DFT results

Within r2SCAN, NbVMo4 (Cmmm) is found to have a room-temperature resistivity of 5 μΩ·cm.